crystal  symmetry  functional  remark  mean first-shell distance at the Ta site [Å]
Ta3NiO8  Cm  r²SCAN  -  2.007
Ta5Ag3  C2/m  r²SCAN  doubtful: the result may have an error that comes from the set-up or the analysis  3.014
C5H8Cl8Ta2O5  P21/c  r²SCAN+D3(BJ)  -  2.223